wurtzite GaN in P63mc, As on N's site next to Sc on Ga's site, charge +2, spin 1, about Cs symmetry, nucleus: Ga with 3 N at 1.89 to 1.91 Å and 1 As at 2.41 Å, 2.41 Å from the atom with the most spin, mean of 2 alike; PBEsol on HSE06 geometries; ⁶⁹Ga quadrupole coupling constant: 43.9 MHz; ∫(ρ↑ − ρ↓) dV over the atom's Voronoi cell: 0.058 electrons